Computed values

We ran WC on tetragonal YScN2 (110) in P4/mmm, #123 (21.3 Å film) (remark: doubtful: it includes the strain energy of another functional's geometry) and found that its surface energy is 1.1 J/m².
When rhombohedral boron subphosphide (10-11) in R-3m, #166 (9.5 Å film) is calculated with r2SCAN+D3(BJ) (remark: doubtful: it includes the strain energy of another functional's geometry), the surface energy is 3.7 J/m².